Simulation summary

hybrid DFT (HSE06) run on Ag3Ca3P2As (10-10) [P-62m], 18.1 Å thin film (remark: doubtful: the step to a band edge, which was taken from another method's bands, may not hold here) finished: calculated bandgap energy = 0.00 eV